Computed values

We ran r2SCAN+rVV10 on the reaction O(surface) + 2 HBr(g) → 2 Br(surface) + H2O(g) on initially bare monoclinic WO3(001), after replacing 2.8 O per nm² by 2 Br each (1.08 nm² cell) (remark: not checked against measurements) and found that its mean energy change of the reaction on going from zero to this coverage is -0.78 eV and its coverage-averaged reaction energy, 1.8 nm⁻² → this coverage is -0.81 eV.
When an F atom (bonded to Zn of the surface) of intact adsorbed ClF3 on hydroxylated wurtzite ZnO(0001), with 5.6 bridging OH per nm² (coverage 0.92 per nm²) is calculated with HSE06 ΔSCF on r2SCAN+rVV10 geometries (remark: its lab check passed, but had no case like this; the slab has an unscreened polarization field; partly dissociated, with a bond stretched by over 18%; the slab's own field lowers the top's lines by roughly 0.2 eV against the substrate's; at best metastable, as a reacted form is lower; a bond of the surface opens), the F 1s BE (vs. E_vac of the adsorbate-free surface, one-point calibration to experiment) is 686.79 eV.
We ran DFT (r2SCAN) on In-site-doped InSb (F-43m) with 4.5×10²⁰ Ga atoms per cm³ (3.12% of that sublattice) (periodically repeated neutral impurity, at the pure host's r2SCAN+rVV10 lattice constants, SOC not included) (remark: not checked against measurements) and found that its impurity scattering potential for electrons (rms matrix element times cell volume) at q = 0.83 Å⁻¹ and 0.74 eV from the conduction band edge is 85 eV Å³.
We ran DFT (LDA) on antipolar orthorhombic (Pbca) ZrO2 with Gd on 12.5% of the cation sites and F on 6.25% of the anion sites (stress-free, one quasi-random Zr28Gd4O60F4 cell) (remark: not checked against measurements) and found that its shortest lattice parameter of the pseudocubic cell is 5.046 Å, its intermediate pseudocubic lattice parameter is 5.094 Å and its largest pseudocubic lattice parameter is 5.240 Å.
When the band of the Si-O stretch of OH bonded to Hf and Si (one mode per cell) at the reacting site before the step O-HfI3* + H2S → O-HfI2(SH)* + HI (earlier: HfI4 binds at O-H and loses I as HI) on OH-terminated α-cristobalite SiO2(101) with 4.9 single Si-OH groups per nm² (1.6 nm² surface cell) is calculated with DFT (PBEsol) (remark: not checked against measurements; less sure, as it couples to atoms that were held), the surface-normal component of the infrared intensity per cell is 47 km/mol.
We ran LAK on r2SCAN geometries on an O atom (bonded to 4 In; to 3 In without the defect; 2.40 Å from the defect) at an O vacancy (charge +2; the missing O was bonded to 3 In; nearest metals In at 2.0 Å, In at 2.1 Å, In at 2.2 Å, In at 3.4 Å and In at 3.6 Å) in glassy In2O3 (remark: such values missed their lab check; a learned potential made the glass) and found that its electric quadrupole coupling constant C_Q of the O-17 nucleus is 4.16 MHz.
We ran DFT (r2SCAN) on interstitial F at the perfect screw dislocation in GaAs (F-43m) (Burgers vector 1/2⟨110⟩, line along ⟨110⟩, core structure: glide set, reconstructed with a double period, one defect per 16.0 Å of line) (remark: this method missed its lab check in Si) and found that its defect–dislocation binding energy at E_F = E_V + 0.14 eV, positive for attraction is 2.50 eV and its defect–dislocation binding energy at E_F = E_V + 0.79 eV, positive for attraction is 1.20 eV.
When dissolved Ti in RhSi (Pnma) (rich limits set by the pure elements or spontaneous vacancies, ignoring other compounds) is calculated with optB86b-vdW on r2SCAN geometries (remark: the same calculation in r2SCAN missed its lab check; this route is in doubt), the equilibrium activation energy for diffusion by the Rh vacancy mechanism, relative to its most stable site (Rh-rich limit) is 6.96 eV and the activation energy for Rh-vacancy-mediated diffusion at equilibrium under Si-rich conditions, referenced to the most stable site is 3.83 eV.
When the ligand transfer Cl* + HI → I* + HCl, which hands I to a top Cu atom (originally bonded to 3 Cl) on (110) CuCl (1.60 nm² supercell) is calculated with HSE06-D3(BJ)//r2SCAN+rVV10 (remark: r2SCAN+rVV10 missed its lab check on barriers; a lower path may exist; includes a rearrangement after desorption; the whole slab distorted, so it may not be the real surface), the E_a,overall (largest rise from any state to a later one, incl. desorption) is 0.37 eV.
When adsorbed HCOO on Mo(110) with preadsorbed PF3 at 3.6 per nm² (supercell area of 1.12 nm²) is calculated with rev-vdW-DF2 (remark: this method missed its lab check on clean surfaces), the formation energy referenced to gas-phase H2O, CH4 and H2 is -0.28 eV and the change in adsorbate binding energy from the clean surface (positive = weakened, negative = strengthened) is -0.12 eV.
When an F atom (in a molecule with no bond to the surface; bonded to S; F-S 1.55 Å; one of 2 alike) of intact adsorbed SF4 on amorphous Al2O3 bearing 7.2 OH groups per square nanometer (surface coverage 0.90 nm⁻²) is calculated with r2SCAN ΔSCF on r2SCAN+rVV10 geometries (remark: not checked against measurements; one small patch, and a learned potential made the glass; the surface is metastable, as it has a lower form; partly dissociated, with a bond stretched by over 18%; at best metastable, as a reacted form is lower), the initial-state part of the F 1s shift (relative to F bonded to S in gaseous SF4, F-S 1.56 Å) is 0.93 eV.
When a Ga vacancy with added 2 H near the interface of Al2SiO5 on GaN(0001) (3.5 Å into the GaN from interface 1, the Ga face, (0001), of GaN against Al2SiO5) is calculated with hybrid DFT (HSE06) (remark: one site in one model; includes a wider rearrangement of the stack; an unsure charge correction; this method missed its lab check), the defect transition level (+5/+4) above E_V of GaN is 0.18 eV, the defect transition level (+4/+3) above E_V of GaN is 0.77 eV, the defect transition level (+3/0) above E_V of GaN is 1.31 eV and the defect transition level (+3/-1) above E_V of GaN is 1.31 eV.
When Li-Ti co-doped h-BN-like AlN (2.08% Li, 4.17% Ti of cation sites), constrained to be planar (zero external stress, random alloy modelled by one Al45Ti2LiN48 SQS) is calculated with HSE06 on r2SCAN+rVV10 geometries (remark: this method missed its lab check), the computed E_gap (counting any defect levels) is 3.2 eV.
We ran HSE06 on r2SCAN geometries on an O atom (bonded to 3 In at 2.10 to 2.13 Å) in amorphous indium zinc oxide with an atomic In:Zn ratio of 1:2 (defect-free quenched configuration #3) (remark: such values missed their lab check; a learned potential made the glass) and found that its electric quadrupole coupling constant C_Q of the O-17 nucleus is -5.89 MHz.
We ran r2SCAN+rVV10 on a substrate-free brookite-type TiO2 film ((010) orientation, 6 cation layers) (indexed in a 9.2 × 5.4 × 5.1 Å basis, double-sided H2O adsorption, 2 per side per 47 Å² cell) (remark: not checked against measurements; these methods wrongly put other TiO2 phases below rutile) and found that its E_rel (refs. bulk P42/mnm rutile and free H2O, 0 K) is 70.5 meV per cation and its ΔE_bulk of the parent crystal vs. rutile (P42/mnm) is -15.8 meV per cation.
We ran harmonic transition-state theory on RPBE//rev-vdW-DF2 on the reaction Si2Cl6* → 2 SiCl3* on Ni-terminated δ-Ni2Si(100) (axes b < a < c) precovered with 3.8 Cl per nm² (supercell area of 1.05 nm²) (remark: the layer rearranges into a higher form than its reference, and a lower one may exist; the barrier may be too high, as the path starts above the reactants' lowest state; the surface itself rearranges; only an estimate, as no saddle converged; may be too fast, as any rise to the separated fragments isn't counted; the reactant is unbound in this method, so this means little) and found that its log10(k_f/s⁻¹) at 200 °C is -1.2, its log10(k_f/s⁻¹) at 300 °C is 1.1 and its log10(k_f/s⁻¹) at 400 °C is 2.7.